DFT results

Hf3TiN2Cl4 (space group P3m1) was studied in r2SCAN+rVV10, where its average volume per atom equals 16.8 A^3/atom. Within DFT-r2SCAN, CaRh6Si4 (space group P-6m2) is found to have an average volume per atom of 14.4 A^3/atom.